Computed values

Fe [Im$\bar{3}$m, No. 229], in shear on (123) along [-1-11], other stresses relaxed by DFT (r2SCAN) (remark: the same calculation in PBEsol missed its lab check; functionals differ widely for this metal) -> ideal shear strength (ISS) taken as the first peak in true stress 4.63 GPa
Ag [Fm$\bar{3}$m, No. 225], in shear on (111) along [1-10], other stresses relaxed by RPBE (remark: the same calculation in r2SCAN missed its lab check; so low a stress is rough, and there may be a later peak) -> ideal shear strength (ISS) taken as the first peak in true stress 1.22 GPa